Calculated properties

Compound; Symmetry; Case; Functional; Result
GaHfTiZn; I-4m2, #119; -; r²SCAN; DOS within ~0.4 eV of E_F 0.712 states/eV per atom
Sr2Sc2O5; C2/m; -; SevenNet-0 (machine-learned potential); mean atomic volume 15.2 Å³ per atom
melilite-type Be2O7SiY2 (1 0 0); -; 10.9 Å thick film; r²SCAN; surface energy 1.44 J/m²
H2S2Sr; P-3m1, #164; two-dimensional crystal, 4-layer-thick film; BEEF-vdW; E_vac − E_VBM 5.60 eV